Computed values

Crystal; Symmetry; System; Theory; Remark; Surface energy [J/m2]
Cs2IrClBr5; I4mm; (100)-oriented surface, 7.4 Å film; BEEF-vdW; doubtful: it includes the strain energy of another functional's geometry; 0.2
KAsSeO6; P312; (11-20)-oriented surface, 4.8 Å film; DFT-PBEsol; -; 0.4